MgY2F8 (C2/m, #12), (110)-oriented surface, d_slab = 11.0 Å by r2SCAN+D3(BJ)+SOC (remark: doubtful: it includes the strain energy of another functional's geometry) -> surface energy σ 1.3 J/m^2
LaAuO (P4/nmm, #129), (101)-oriented surface, d_slab = 3.5 Å by HSE06 -> valence band maximum below the vacuum level 3.9 eV
PbSnSSe (Pm, #6) by r2SCAN+rVV10 -> atomic volume 27 Å3/atom
TaNi2Al3 (P4/mmm, #123) by vdW-DF3-opt2 -> electronic density of states near the Fermi level (within about 0.2 eV) 0.384 states/eV per atom
La2RhSn4 (Amm2, #38), (110)-oriented surface, d_slab = 4.8 Å by BEEF-vdW -> work function φ 3.6 eV
Nb6FeSn2 (P31m) by r2SCAN+SOC -> electronic density of states near the Fermi level (within about 0.4 eV) 0.710 states/eV per atom
NiAgIn4 (P4/mmm, #123), Ni_{In}× defect, 24-site supercell, all Δμ = 0 relative to the elemental phases by PBEsol (remark: doubtful) -> E_form 1.1 eV
Au4Sn2Bi3 (C2/m, #12) by r2SCAN+D3(BJ) -> electronic density of states near the Fermi level (within about 0.2 eV) 0.463 states/eV per atom